Calculated properties

## Cd3ZnTe4 in P3m1
PET-OMAD-S (machine-learned potential) results
mean atomic volume: 32.7 Å^3/atom